Calculated properties

[r2SCAN] Sr2Cu3GaSn4 (space group P-4m2): Cu 3d electron count per atom (filled states) = 9.8, centroid of the occupied Cu 3d PDOS (E_F = 0) = -3.15 eV, Ga 4s electron count per atom (filled states) = 1.2, centroid of the occupied Ga 4s PDOS (E_F = 0) = -6.84 eV, Ga 4p electron count per atom (filled states) = 2.3, centroid of the occupied Ga 4p PDOS (E_F = 0) = -3.83 eV
[r2SCAN] ordered Sc₂AsTe₀.₅Se₀.₅ (space group P2/m, No. 10): Te 5s electron count per atom (filled states) = 1.7, centroid of the occupied Te 5s PDOS (E_F = 0) = -12.66 eV, Te 5p electron count per atom (filled states) = 4.7, centroid of the occupied Te 5p PDOS (E_F = 0) = -4.23 eV, Se 4p electron count per atom (filled states) = 4.8, centroid of the occupied Se 4p PDOS (E_F = 0) = -4.54 eV
[r2SCAN] Mn₂Ru(CN)₆ (space group P3̄1m, No. 162): N 2p electron count per atom (filled states) = 3.8, mean energy of the filled nitrogen 2p states measured from the valence band edge = -4.35 eV
[r2SCAN] Y2Ni4ZnSi3 (space group P-4m2): Y 4d electron count per atom (filled states) = 2.3, centroid of the occupied Y 4d PDOS (E_F = 0) = -2.74 eV, Ni 3d electron count per atom (filled states) = 8.9, centroid of the occupied Ni 3d PDOS (E_F = 0) = -2.20 eV, Zn 3d electron count per atom (filled states) = 9.9, centroid of the occupied Zn 3d PDOS (E_F = 0) = -7.42 eV
[r2SCAN+rVV10] C₈H₂₀Cl₄CuN₂O₄ (space group P2₁/c, No. 14): C 2p electron count per atom (filled states) = 2.7, mean energy of the filled carbon 2p states measured from the valence band edge = -5.90 eV, O 2p electron count per atom (filled states) = 4.6, mean energy of the filled oxygen 2p states measured from the valence band edge = -5.24 eV, Cl 3p electron count per atom (filled states) = 5.6, mean energy of the filled chlorine 3p states measured from the valence band edge = -2.09 eV
[r2SCAN+rVV10] K₃CeNp₂Te₆ (space group C2/m, No. 12): K 3p electron count per atom (filled states) = 6.0, mean energy of the filled potassium 3p states measured from the valence band edge = -14.28 eV, Ce 5d electron count per atom (filled states) = 1.8, Ce 4f electron count per atom (filled states) = 1.2, mean energy of the filled cerium 4f states measured from the valence band edge = -0.16 eV, Np 6d electron count per atom (filled states) = 1.9
[r2SCAN] ThZnGe₂ (space group I4/mmm, No. 139): Th 6d electron count per atom (filled states) = 2.8, centroid of the occupied Th 6d PDOS (E_F = 0) = -3.00 eV, Th 5f electron count per atom (filled states) = 0.6, centroid of the occupied Th 5f PDOS (E_F = 0) = -1.56 eV, Zn 3d electron count per atom (filled states) = 9.9, centroid of the occupied Zn 3d PDOS (E_F = 0) = -7.86 eV
[r2SCAN+U] MgMn5Ti(PO4)6 (space group P1): Mn 3d electron count per atom (filled states) = 5.0, mean energy of the filled manganese 3d states measured from the valence band edge = -3.26 eV, Ti 3d electron count per atom (filled states) = 1.9, mean energy of the filled titanium 3d states measured from the valence band edge = -5.50 eV, P 3p electron count per atom (filled states) = 1.0, mean energy of the filled phosphorus 3p states measured from the valence band edge = -6.53 eV
[r2SCAN+U+rVV10] RbTi₂Br₆ (space group C2/m, No. 12): Rb 4p electron count per atom (filled states) = 6.0, mean energy of the filled rubidium 4p states measured from the valence band edge = -11.22 eV, Ti 3d electron count per atom (filled states) = 2.5, mean energy of the filled titanium 3d states measured from the valence band edge = -2.13 eV, Br 4p electron count per atom (filled states) = 5.5, mean energy of the filled bromine 4p states measured from the valence band edge = -3.49 eV
[r2SCAN] La2Rh2Sn (space group C2/c): La 5d electron count per atom (filled states) = 2.1, centroid of the occupied La 5d PDOS (E_F = 0) = -2.32 eV, La 4f electron count per atom (filled states) = 0.2, centroid of the occupied La 4f PDOS (E_F = 0) = -1.79 eV, Rh 4d electron count per atom (filled states) = 8.4, centroid of the occupied Rh 4d PDOS (E_F = 0) = -2.32 eV
[r2SCAN+U] La2CoO5 (space group Pnma): La 5d electron count per atom (filled states) = 1.1, centroid of the occupied La 5d PDOS (E_F = 0) = -2.32 eV, La 4f electron count per atom (filled states) = 0.2, centroid of the occupied La 4f PDOS (E_F = 0) = -1.30 eV, Co 3d electron count per atom (filled states) = 6.8, centroid of the occupied Co 3d PDOS (E_F = 0) = -4.48 eV
[r2SCAN+rVV10] C₈H₂₀N₂₂O₆ (space group P1̄, No. 2): C 2p electron count per atom (filled states) = 2.3, mean energy of the filled carbon 2p states measured from the valence band edge = -6.18 eV, H 1s electron count per atom (filled states) = 0.5, mean energy of the filled hydrogen 1s states measured from the valence band edge = -6.98 eV, O 2p electron count per atom (filled states) = 4.7, mean energy of the filled oxygen 2p states measured from the valence band edge = -3.73 eV